{"compound": "Mn3AgN (manganese silver nitride)", "space_group": "P-4m2, #115", "method": "DFT-HSE06", "net magnetic moment μ [μB per atom]": 0.0}
{"compound": "Ba2SrSn3O9 (barium strontium tin oxide)", "space_group": "P4/mmm, #123", "method": "SevenNet-0 (machine-learned potential)", "E_form [eV per atom]": -2.2}